Q: What does HSE12 give for the Sc4Pd2CuIn (10-10) surface (R-3m, #166) (4.1 Å thick layer)?
A: The WF is 3.20 eV.

Task: estimate the DFT-HSE06 result for a thin (001)-oriented layer of Ir2Ni (≈12-Å-thick layer, film plane {110} in the underlying cubic frame, outermost Ir exchanged for Cu).
Answer: WF 4.23 eV

Task: estimate the DFT-HSE06 result for sulfur substituting for iodine (2-fold site) in a sheet of PdTeI2 (x_S = 12.5%) (remark: doubtful).
Answer: WF 6.24 eV

Q: What does DFT-HSE06 give for the Ir4Rh (110) surface (I4/m, #87) (12.8 Å thick layer)?
A: The WF is 5.07 eV.

Task: estimate the DFT-HSE06 result for the WCr4 (110) surface (I4/m, #87) (4.6 Å thick layer).
Answer: WF 3.95 eV

Q: What does DFT-r2SCAN give for the Ta3V2C5 (110) surface (I4/mmm, #139) (8.7 Å thick layer)?
A: The WF is 3.73 eV.

Task: estimate the vdW-DF2 result for a sheet of MoReS3Te (Pm) (3 layers) (remark: doubtful).
Answer: WF 4.16 eV

Q: What does DFT (LDA) give for the CaPd2Sn (100) surface (Pmmn, #59) (11.4 Å thick layer)?
A: The WF is 3.89 eV.

Task: estimate the optB88-vdW result for In substituting for Bi (11-fold site) in a sheet of CuBi (1 in 16) (remark: doubtful).
Answer: WF 3.95 eV

Task: estimate the DFT-r2SCAN result for the PtAg (10-11) surface (R-3m, #166) (7.2 Å thick layer).
Answer: WF 4.85 eV

Task: estimate the DFT-PBEsol result for the Ti3TaMn2 (110) surface (P4/mmm, #123) (8.4 Å thick layer).
Answer: WF 4.55 eV

Q: What does HSEsol give for a thin (110)-oriented layer of TiAuZn2 (~9 Å thick, outermost Zn replaced by Ag)?
A: The WF is 4.59 eV.

Task: estimate the HSEsol result for the B1 AmP (110) surface (11.9 Å thick layer).
Answer: WF 3.36 eV

Q: What does SG4 give for the PdCu5Zn6 (010) surface (Cmmm, #65) (17.2 Å thick layer)?
A: The WF is 4.41 eV.

Task: estimate the DFT (LDA) result for the Mg2Ga (10-10) surface (P-62m, #189) (13.4 Å thick layer).
Answer: WF 4.01 eV

Task: estimate the r²SCAN+rVV10 result for the (110) surface of Pd8AuSn2 (C2/m) (7.8 Å film).
Answer: WF 4.60 eV

Task: estimate the DFT-PBEsol result for a thin (100)-oriented layer of BaAgCuSb2 (≈7-Å-thick layer with the outermost Cu substituted by Co, indices in the ordered crystal's lattice basis).
Answer: WF 3.74 eV

Task: estimate the MS1 result for a thin (001)-oriented layer of Mg4PdBi (≈10-Å-thick layer with the outermost Mg substituted by In, indices in the ordered crystal's lattice basis).
Answer: WF 3.82 eV

Task: estimate the DFT-r2SCAN result for the In2Se (0001) surface (P63/mmc, #194) (22.5 Å thick layer).
Answer: WF 3.50 eV

Q: What does r²SCAN+D3(BJ) give for the (11-20) surface of Cu6InSn (P-6m2) (13.6 Å film)?
A: The WF is 4.40 eV.

Task: estimate the DFT-r2SCAN result for the V3Ru5 (100) surface (Pbam, #55) (5.2 Å thick layer).
Answer: WF 4.33 eV

Task: estimate the HSE06+D3(BJ) result for a two-dimensional structure of NbW2S5Te (Cm, #8) (layer count 1) (remark: doubtful).
Answer: WF 5.44 eV

Task: estimate the vdW-DF2 result for the TiFeIrGa (110) surface (F-43m, #216) (4.2 Å thick layer).
Answer: WF 4.68 eV

Q: What does optPBE-vdW give for the UTcC2 (001) surface (Pnma, #62) (16.4 Å thick layer)?
A: The WF is 4.82 eV.